Within r2SCAN+rVV10, the (310) surface of MoRe16OsAs42 (space group Cm) is found to have a surface energy of 1.3 J/m2.
the (110) tetragonal MnFe₃Al₄ surface (space group I4/mmm, no. 139) was studied in r²SCAN, where its surface energy equals 1.7 J/m2.
Within an optimally tuned hybrid with spin-orbit coupling, BiSc2SbO8 (space group P2/c) is found to have a calculated band gap of 3.9 eV.
Within r²SCAN, tetragonal CuMgHgAlTe₄ (space group I4̄, no. 82) is found to have a net moment of 0.0 μB/atom.
Within r2SCAN+rVV10, hexagonal Er₂RhSi₃ (space group P6₃/mmc, no. 194) is found to have a density of 7.88 g/cm³, an energy above competing phases of -31 meV/atom and a states at Fermi level of 0.25 per eV per atom.
Within HSE, orthorhombic Bi₂ZnO₅ (space group Pbca, no. 61) is found to have a calculated least direct gap of 1.40 eV and a calculated band gap with spin-orbit coupling of 1.40 eV.
tetragonal Fe₅ZnB₂ (space group I4/mcm, no. 140) was studied in r²SCAN, where its net moment equals 1.5 μB/atom.
the (201) tetragonal ZnTiNb₂O₈ surface (space group P4̄m2, no. 115) was studied in r²SCAN, where its surface energy equals 0.9 J/m2.
Within GGA-PBEsol, Zr5Cd4 (space group P4/mmm) is found to have an energy of formation of -0.1 eV/atom.
tetragonal NaCuTe (space group I4₁md, no. 109) was studied in r²SCAN, where its energy of formation equals -0.5 eV/atom.
trigonal KCa₄Hg₂TlC₁₆ (space group P3m1, no. 156) was studied in r2SCAN+rVV10, where its shear modulus equals 52 GPa and its Young's modulus equals 125 GPa.
Within PET-MAD, on structures that it relaxed and DFT didn't, the (111) L12 Pt₃Sn surface (remark: on (111), with the saddle 0.67 eV below the gas) is found to have a barrier to splitting gaseous H2S by a learned potential, which relaxed the structures of 0.00 eV.
monoclinic Ta₂SiTe₄ (space group P2₁/c, no. 14) was studied in r2SCAN+rVV10, where its shear modulus equals 26 GPa and its Young's modulus equals 65 GPa.
ZrAs3 (space group P21/m) (no spin) was studied in r2SCAN+D4, where its density equals 6.47 g/cm³ and its states at Fermi level equals 0.154 per eV per atom.
Within r2SCAN+rVV10, trigonal Hf₂NI₂ (space group P3̄c1, no. 165) is found to have an energy of formation of -1.1 eV/atom.
Within r²SCAN, cubic TiTaC (space group F4̄3m, no. 216) is found to have a density of 9.85 g/cm³, an energy above competing phases of 94 meV/atom, a cohesive energy of 7.39 eV/atom and a states at Fermi level of 0.69 per eV per atom.
orthorhombic HfTi₂O₆ (space group Fddd, no. 70) was studied in r2SCAN+rVV10, where its energy of formation equals -3.5 eV/atom.
hexagonal LiTi₂O₂N (space group P6₃/mmc, no. 194) was studied in r²SCAN, where its density equals 4.38 g/cm³, its energy above competing phases equals 73 meV/atom, its cohesive energy equals 6.06 eV/atom and its states at Fermi level equals 0.14 per eV per atom.
orthorhombic Sr₂SiO₄ was studied in HSE, where its calculated band gap equals 6.2 eV.
trigonal Be₂SeS (space group P3m1, no. 156) was studied in HSE, where its calculated band gap equals 4.1 eV.
triclinic CuMgTeSe₃O₁₀ (space group P1, no. 1) was studied in r2SCAN+rVV10, where its energy of formation equals -1.2 eV/atom.
Within r²SCAN, trigonal Hf₅Cd₂B₈ (space group P3̄m1, no. 164) is found to have a volume of 12 Å³/atom.
monoclinic RbKNa₂Bi₂Si₂O₇(CO₃)₂ (space group P2, no. 3) was studied in r2SCAN+rVV10, without spin-orbit coupling, averaged at 300 K, over all directions, where its mean hole mass equals 2.54 mₑ.
The point defect Sn_Sb in monoclinic CsSbS₂ (space group C2/c, no. 15) was studied in the study of a defect (r2SCAN+rVV10, against HSE06's band edges, with one trapped carrier's self-interaction removed), where its dopant's formation energy in mid-gap equals 0.61 eV.
monoclinic MoPd₂ (space group C2/m, no. 12) was studied in r²SCAN, where its shear modulus equals 72 GPa and its Young's modulus equals 194 GPa.
hexagonal TiWPd₆ (space group P6₃/mmc, no. 194) was studied in r²SCAN, where its net moment equals 0.0 μB/atom.
wurtzite GaSb (space group P63mc) was studied in a fit to the RPA's screening (on r2SCAN's bands), where its inverse range of the screening equals 1.16 Å⁻¹.
Within r²SCAN, the (001) tetragonal SmRh₂Ge₂ surface (space group I4/mmm, no. 139) is found to have a surface energy of 1.3 J/m2.
Ba3Hf5O13 (space group Pmma) was studied in r²SCAN, where its calculated band gap equals 4.0 eV.
Within r²SCAN, the neutral point defect V_O in orthorhombic TlPbRu₂O₇ (space group Imma, no. 74) is found to have a change of the net moment by a vacancy of 0.00 μB.
cubic NaSrSb (space group F4̄3m, no. 216) was studied in r2SCAN+rVV10, where its density equals 3.52 g/cm³, its energy above competing phases equals 68 meV/atom and its cohesive energy equals 2.92 eV/atom.
monoclinic Ni₇Pt₂B₈ (space group C2/m, no. 12) was studied in r²SCAN, where its shear modulus equals 76 GPa and its Young's modulus equals 208 GPa.